Simulation summary

When Cr3Si-type V3Ni is calculated with r2SCAN+rVV10, the largest atomic moment is 0.41 μB, the magnetisation is 0.00 T, the size of the spin polarisation at Fermi level is 0.00 % and the lead of parallel spins over the best other order is -6 meV per magnetic atom.
When V2GaC [P63/mmc] is calculated with GGA-PBEsol, the density is 6.58 g/cm³, the energy above competing phases is -74 meV/atom and the states at Fermi level is 0.57 per eV per atom. Experimentally, it has a density of 6.39 g/cm³ (theoretical density from lattice parameters).
When the (10-10) surface of NaGeN [P63mc] is calculated with r²SCAN, the surface energy is 0.96 J/m2.
When Cs2AgNbS4 [Fddd] is calculated with r2SCAN+rVV10, the formation energy is -1.23 eV/atom.
When Sn5W8O22 [P63/m] is calculated with G0W0 with the Bethe-Salpeter equation (from r2SCAN), the computed optical gap by G0W0 and the Bethe-Salpeter equation is 2.25 eV, the energy of the lowest direct exciton by G0W0 and the Bethe-Salpeter equation is 2.31 eV and the computed binding energy of the exciton that the optical gap counts is 0.32 eV.
When Sm2WN4 [Fddd] is calculated with the Wannier-Mott model (on r2SCAN's masses and permittivity) (remark: by the Wannier-Mott model), the binding energy of the lowest singlet exciton on G0W0's levels is 0.093 eV.
We ran r2SCAN+rVV10 on the (102) surface of ordered Mg0.25Hg0.25Cd0.5S [I-42m] and found that its ionization potential is 6.27 eV.
We ran derived from diffusion Monte Carlo on cohesion (with LDA's fixed nodes) and from the RPA on formation and cohesion (on r2SCAN's orbitals) on antifluorite Na2S [Fm-3m] and found that its shortfall of the RPA's cohesive energy is 0.11 eV per atom.
When LaMgNi4 [F-43m] is calculated with r²SCAN (remark: the magnetic order is undecided), the largest atomic moment is 0.24 μB, the magnetisation is 0.09 T, the size of the spin polarisation at Fermi level is 59 % and the lead of parallel spins over the best other order is 4 meV per magnetic atom.
When RbBiO2 [C2/c] is calculated with r²SCAN, the computed band gap is 2.43 eV.
We ran derived from diffusion Monte Carlo on cohesion (with LDA's fixed nodes) and from the RPA on formation and cohesion (on r2SCAN's orbitals) on Sr3B2S6 [C2/c] and found that its shortfall of the RPA's cohesive energy is 0.22 eV per atom.
We ran r²SCAN on Ru7IrO16 [Immm] and found that its volume is 10.5 Å³/atom.
We ran r²SCAN on the (0001) surface of ilmenite CdSnO3 [R-3] and found that its ionization potential is 6.43 eV.
When Sc2HfN2 [R-3m] is calculated with r²SCAN, the bulk modulus is 143 GPa.
When the (210) surface of V8N [P42/mnm] is calculated with r²SCAN, the surface energy is 2.89 J/m2.
We ran r²SCAN on BaBS3 [P21/c] and found that its density is 2.89 g/cm³, its energy above competing phases is 41 meV/atom and its cohesive energy is 4.70 eV/atom.